Calculated properties

According to r2SCAN+rVV10, Cl9K3Mg2Pb (space group No. 164) has an electron effective mass of 1.50 m_e.

According to r2SCAN+rVV10, InSBr (indium sulfide bromide) (space group No. 14) has an electron effective mass of 0.43 m_e.